Calculated properties

compound  symmetry  functional  lowest zone-center optical phonon frequency (negative if imaginary) [cm^-1]
Ba4Mg3  I4/mmm  DFT (PBEsol)  32.28
MgCd3S2Se2  R3m  MACE-MPA-0 (machine-learned potential)  26.31
Sc3PdO  Cmcm  SevenNet-l3i5 (machine-learned potential)  53.46
CaCoGa4  Pmma  DFT (PBEsol)  74.75
Mo2N3  Cm  MACE-MPA-0 (machine-learned potential)  112.5
La5Pt2  C2/c  PET-OMAD-S (machine-learned potential)  29.04
YTaAl  P4/nmm  DFT (PBEsol)  106.1
Ga5As4Sb  I-4m2  SevenNet-0 (machine-learned potential)  44.82
BaAgZn2  R-3m  MACE-MPA-0 (machine-learned potential)  33.82
Pd4AuIn  C2/m  DFT (PBEsol)  98.93
Zr2Sn  I4/mcm  DFT (PBEsol)  72.59
Ti3GaC  C2/m  PET-MAD-S 1.6 (machine-learned potential)  116.2
NiSiO3  C2/c  rigid-ion Morse (force field)  102.0
TaNb2VN4  P3m1  DFT (PBEsol)  122.1
AcSbOSe2  P4/nmm  rVV10  -113.8
Hf2Nb2CN2  Imm2  PET-OMAD-S (machine-learned potential)  129.2
Ca4S3  R-3m  DFT (PBEsol)  73.43
chromium diarsenide (CrAs2)  Cmc21  PET-OMat-S (machine-learned potential)  120.3
Pb4S2SeTe  R-3m  DFT (PBEsol)  36.65
MgPt2Al  I4/mmm  DFT (PBEsol)  73.21
SrCaGe  F-43m  DFT (PBEsol)  134.7
Zr2S3Se  C2/m  rVV10  49.12
AgCu5  P4/mmm  EAM (force field)  77.94
Al5PAsSb3  Imm2  PET-MAD-S 1.6 (machine-learned potential)  56.89
La2PTe  R3m  PET-OMat-S (machine-learned potential)  93.98
Ba2CN2I2  C2/m  DFT (PBEsol)  54.32
Co3Zn2Ge2  R-3m  DFT (PBEsol)  104.0
IrAsTe  Pmn21  PET-OMat-S+D3(BJ) (machine-learned potential)  94.31
Ti2GaN  R3m  DFT (PBEsol)  121.2
InGa2BAs4  R3m  SevenNet-l3i5 (machine-learned potential)  37.18
MnAgAl2  P4/mmm  PET-OMat-S (machine-learned potential)  75.51
Pt3SeS5  Cm  rVV10  77.68